According to r2SCAN, InRh6U in P4/mmm, No. 123 has a ρλ product along the least favorable axis of 11.7 ×10⁻¹⁶ Ω m².

At the r2SCAN shifted to the HSE06 gap + SOC level, YTl2RbCl6 in R3, No. 146 shows a refractive index in the long-wavelength limit of 1.80, an electronic part of the relative permittivity (εel) of 3.24, an index of refraction n for 589 nm light of 1.84, a long-wavelength birefringence of 0.031, an optical birefringence at 589 nm of 0.035 and an Abbe number Vd of 26.

At the HSE06 level, IrZnBa2O6 in Fm-3m, No. 225 shows a calculated smallest direct gap of 1.91 eV.

According to r2SCAN, Al3Cu3ZrSc2 in Amm2, No. 38 has an Im ε_inter at ħω = 3 eV of 11 and an Im ε_inter at ħω = 5 eV of 12.

According to GW (G0W0@r2SCAN), aluminum nitride in F-43m, No. 216 has a calculated band gap of 5.35 eV. Measurements on it find a band gap of 5.34 eV (zincblende).

According to r2SCAN, Rh3Pr2Ge5 in Ibam, No. 72 has an enthalpy of formation of -0.86 eV atom⁻¹.

At the r2SCAN+rVV10 level, C10H8N2Se in P-1, No. 2 shows a number of 4p electrons per selenium atom in filled states of 3.9 and a band center ε_4p − E_VBM of occupied Se states of -2.52 eV.

According to r2SCAN, Ag6PdY2 in C2/m, No. 12 has a Vzz(Y) of 1.52 ×10²¹ V/m², an EFG asymmetry parameter η at the Y site of 0.07, a Vzz(Pd) of -15.1 ×10²¹ V/m², an EFG asymmetry parameter η at the Pd site of 0.25, an unsigned quadrupole coupling constant (QCC) of Pd of 242 MHz and a Pd NQR frequency ν_NQR (highest line) of 71.6 MHz.

According to r2SCAN, Cu8Rh in I4/mmm, No. 139 has a Cu–Cu nearest-neighbor distance of 2.50 Å and a nearest-neighbour bond length d(Rh–Cu) of 2.56 Å.

According to r2SCAN, ZrPd2Te4 in Cmcm, No. 63 has an average Bader volume per Pd atom of 18.9 Å3, an average Bader volume per Zr atom of 15.8 Å3 and an average Bader volume per Te atom of 29.9 Å3.

At the r2SCAN level, CuNi9V2 in P4/mmm, No. 123 shows an Im ε_inter at ħω = 3 eV of 17 and an Im ε_inter at ħω = 5 eV of 5.9.

According to r2SCAN shifted to the HSE06 gap, Ga4MnZnS8 in P-4, No. 81 has a threshold energy for direct absorption of 1 per micrometer of 3.55 eV, a calculated absorption onset relative to the band gap of 0.12 eV, a threshold energy for direct absorption of 10 per micrometer of 4.21 eV, a coefficient of direct absorption for 589 nm light of 0.00 per μm and an ideal solar cell efficiency for a 0.5 μm thick absorber with direct absorption only of 1.1 %.

At the r2SCAN+rVV10 level, C6H12F6N2OSi in P2_1, No. 4 shows a conduction-band effective mass along b of 2.3 m_0.

According to r2SCAN, NbTi2ZrN4 in P2/m, No. 10 has an average Bader volume per Zr atom of 10.8 Å3, an average Bader volume per Ti atom of 7.8 Å3, an average Bader volume per Nb atom of 11.5 Å3 and an average Bader volume per N atom of 11.4 Å3.

According to r2SCAN, AlMoCo2 in P4/mmm, No. 123 has an atomic volume of 12.4 Å³/atom.

According to r2SCAN, SnIr3Mg2 in P-3m1, No. 164 (remark: metallic, and in good metals electrons carry most of the heat) has a B/G ratio of 1.84, a longitudinal elastic wave velocity (vl) of 4.88 km/s, a shear sound velocity of 2.74 km/s, a mean acoustic wave velocity of 3.05 km/s, a θ_Debye of 365 K and a minimum lattice thermal conductivity of 0.93 W/(m K).